| compound | case | functional | remark | Ns↑ − Ns↓ in the atom's PAW sphere [electrons] | atomic p spin population (PAW sphere) [electrons] | on-site d spin population (PAW sphere) [electrons] |
|---|---|---|---|---|---|---|
| amorphous InGaZnO4 (cooled at 270 K/ps) | In atom (neighbours O at 2.03, 2.04, 2.07 and 2.31 Å; nearest metal In at 3.18 Å; 2.18 Å from the defect) at an O vacancy (charge +1; the missing O was bonded to 1 In, 1 Ga and 2 Zn; nearest metals Ga at 1.9 Å, In at 2.2 Å, Zn at 2.4 Å, Zn at 2.6 Å and Ga at 3.4 Å) | LAK on r2SCAN geometries | a learned potential made the glass; this form is never the stable one in HSE06 | 0.010 | 0.010 | 0.005 |